First-principles data

## FrRbK$_{2}$Br$_{3}$Cl (Pm, No. 6)
GGA-PBEsol results
static dielectric constant: 6

## Ca$_{2}$V$_{2}$O$_{7}$ (C2/m, No. 12)
GGA-PBEsol results
static dielectric constant: 10